Q: What does PET-OMat-S+D3(BJ) (machine-learned potential) give for C$_{12}$H$_6$Se$_6$ (space group C2/c) (at 2 GPa) (remark: without LO-TO splitting)?
A: The highest optical phonon frequency at Γ is 3167 cm-1.

Q: What does PBEsol give for CdZnCaSO$_6$ (space group R3) (remark: without LO-TO splitting)?
A: The highest optical phonon frequency at Γ is 763 cm-1.

Q: What does PET-OMat-S (machine-learned potential) give for Cu$_4$PtSr (space group P$\bar{6}$m2) (remark: without LO-TO splitting)?
A: The highest optical phonon frequency at Γ is 229 cm-1.

Q: What does SevenNet-l3i5 (machine-learned potential) give for UWN4 (space group P4/mmm) (remark: without LO-TO splitting)?
A: The highest optical phonon frequency at Γ is 642 cm-1.